First-principles data

With DFT-PBEsol, we obtain for the Fe-Ru-Sn compound FeRu2Sn3 [Imma, #74] a formation energy per atom of -0.09 eV atom⁻¹. With r2SCAN+rVV10, we obtain for the (110) surface plane of Co-Ni-Cu compound CoNi3Cu2 [P4mm, #99] (7.0 Å film) (remark: doubtful) a spin polarization ratio near the Fermi energy of -70.71 %. Calculations on phosphorus on the nitrogen site (PN) (site 1 of 3) in a sheet of copper(II) tetracyanoborate (1 in 8) with r2SCAN+D4 (remark: doubtful) yield a CBM depth below vacuum of 5.38 eV. With DFT (r2SCAN), we obtain for the (10-10) surface plane of Au-Ag compound Au5Ag [P-62m, #189] (4.3 Å film) a surface energy of 1.13 J m-2.